Computed values

1. hexagonal scandium manganese germanide ScMnGe (space group P-62m, hexagonal), dilute P impurity: r²SCAN (remark: it replaces Ge; with a chemical potential of -1.44 eV for the replaced atom) enthalpy of solution from the pure element -2.42 eV
2. Ti2Ni2GaSb (space group I-42d), (001) surface, ending in Ti over GaSb and, on the other side, ending in 2 Ni over Ti: r²SCAN averaged surface energy E_surf 2.17 J m⁻², half the trace of the mean surface stress tensor (tensile positive) 2.1 N/m
3. cubic intermetallic Mn2CoAl (space group F-43m, cubic), dilute Cu impurity: r²SCAN (remark: it replaces Co) heat of solution ΔH_sol at the solubility limit 0.13 eV, volume difference relative to the pure host 4.9 Å³ per solute atom
4. orthorhombic barium tin sulfide Ba2SnS4 (space group Ama2, orthorhombic), (110) surface plane, terminated by S over S and S: r2SCAN+rVV10 surface relaxation Δz of the outer S atoms (relative to the slab center, outward positive) -0.21 angstrom
5. alpha-Mg2V2O7 (space group P21/c), N on O's site, site 4e at 0.17 0.13 0.96: r2SCAN with HSE06 band edges (remark: further charges may be stable) emission FWHM at 300 K for electron capture in charge state 0 0.64 eV
6. monoclinic Rb2(OH)Br (space group P21/m, monoclinic), Br_i center: r2SCAN+rVV10 with HSE06 band edges (+1/0) defect level above the top of the valence band 1.69 eV, (+1/0) defect level below the bottom of the conduction band 3.36 eV, (0/-1) defect level above the top of the valence band 1.84 eV, (0/-1) defect level below the bottom of the conduction band 3.21 eV
7. GdNi3 (space group R-3m), (0001) surface, ending in Ni over Gd and, on the other side, ending in Gd over 3 Ni: r²SCAN averaged surface energy E_surf 1.57 J m⁻², half the trace of the mean surface stress tensor (tensile positive) 3.4 N/m
8. PuGa2 (space group P6/mmm), (10-10) surface, ending in Ga over Pu: r²SCAN m_loc of the uppermost Pu sites 5.23 μ_B
9. Sc2BiSb (space group P63/mmc), (10-10) surface, ending in Bi (out of Sc2Bi) over 2 Sc (out of Sc2Bi) and 2 Sb: r2SCAN+rVV10 mean tensile surface stress (τ11 + τ22)/2 0.5 N/m
10. rhombohedral Al3O3N (space group R-3m, rhombohedral), v_N center: DD-RSH-CAM (remark: further charges may be stable) (+3/+2) defect level above the top of the valence band 2.12 eV, (+3/+2) defect level below the bottom of the conduction band 5.19 eV, (+2/+1) defect level above the top of the valence band 2.60 eV, (+2/+1) defect level below the bottom of the conduction band 4.72 eV, (+1/0) defect level above the top of the valence band 6.12 eV, (+1/0) defect level below the bottom of the conduction band 1.19 eV
11. orthorhombic ZnGaON (space group Pca21, orthorhombic), Si_Ga center, at the chemical potentials of the host's decomposition phases: r2SCAN with HSE06 band edges (remark: further charges may be stable) E_form at the VBM (q = +1) -1.73 eV, E_form at the VBM (q = 0) 0.92 eV
12. orthorhombic strontium osmium oxide SrOsO3 (space group Pnma, orthorhombic), (001) surface plane, terminated by 2 O over O: r²SCAN work function 4.87 eV